Computed values

r2SCAN on HSE06 geometries run on wurtzite GaN [P63mc, #186], interstitial Be atom paired with a Mn atom occupying a Ga lattice site, charge +2, spin 2, about Cs symmetry, nucleus: Ga with 4 N at 1.92 to 1.95 Å, 3.24 Å from the atom with the most spin, mean of 2 alike finished: Voronoi spin population of the atom = 0.014 electrons
r2SCAN ΔSCF on HSE06 geometries run on Al2O3 on In0.5Ga0.5As(001) with cation termination, Ga atom (bonded to 2 O at 1.85 to 1.88 Å and 2 As at 2.43 to 2.44 Å; 1.9 Å from the defect's centre; 1.0 Å into the In0.5Ga0.5As from the interface) at an O vacancy (charge 0; at the interface) in a stack (remark: atoms' shifts narrowly missed their lab check; one small model of the interface; the alloy is an ordered stand-in; includes a wider rearrangement of the stack; its carriers may lie in a trap of the stack's own; atoms move off their sites) finished: Ga 2p core-level shift (CLS) referenced to the same atom in the defect-free cell = -0.19 eV
r²SCAN run on In2O3 in the amorphous phase, 12 O atoms (those within 4 Å of the defect) at interstitial H (charge -1; as H on metal; nearest metals In at 1.8 Å, In at 2.0 Å, In at 3.1 Å, In at 3.2 Å and In at 3.2 Å) (remark: not checked against measurements; a learned potential made the glass; usually not the lowest form at this charge; without the cell's charged background, about 0.2 eV higher per unit of positive charge) finished: average defect-induced change in the initial-state O 1s binding energy of the same atoms = -0.18 eV
LAK on r2SCAN geometries run on non-crystalline In–Ga–Zn oxide with [In]:[Ga]:[Zn] = 4:1:1, Ga atom (bonded to 4 O at 1.84 to 1.88 Å), non-defective cell, melt-quench realization 7 (remark: such values missed their lab check; a learned potential made the glass) finished: C_Q (e²qQ/h) of ⁷¹Ga = 12.3 MHz